First-principles data

compound; symmetry; system; functional; theoretical band gap [eV]
TiP4; C2/m; -; DFT-PBEsol; 0.00
MoNbO4; P-421m; -; PBEsol+DMFT; 0.00
RbZnAlBr6; P312; -; RS-DDH; 5.96
MgPb3Sn2Te6; C2/m; 2 GPa; hybrid DFT (HSE06); 0.76
PbP; C2/m; -; rVV10; 0.00
ZnLa2; C2/c; cell parameters taken from MgLa2; hybrid DFT (HSE06); 0.00
SrY2F8; C2/m; -1% uniaxial strain parallel to [001]; HISS; 10.57
ZnTiF6; Fm-3m; -; DD-r2SCANH; 9.86